Computed values

## defect complex of an oxygen vacancy and an added nitrogen atom near the a-Al2O3/a-InGaZn4O7 heterointerface, 0.1 Å deep in a-Al2O3, measured from interface 1
DFT (r2SCAN) results
remark: one site in one model; the glass itself may hold the carrier; includes a wider rearrangement of the stack; the same calculation in HSE06 missed its lab check
+2/+1 CTL referenced to the VBM of amorphous InGaZn4O7: 0.69 eV
+2/-1 CTL referenced to the VBM of amorphous InGaZn4O7: 0.68 eV

## H_i point defect near the interface of a-HfO2 on a-InGaZn4O7, z = 1.1 Å into a-HfO2 (z = 0 at interface 1), nearest bonded atoms 1 O at q = +1, 1 Hf and 1 Zn at q = -1
HISS results
remark: one site in one model; one charge is only metastable; its depth differs with its charge; the same calculation in HSE06 missed its lab check
+1/-1 CTL referenced to the VBM of amorphous InGaZn4O7: 3.82 eV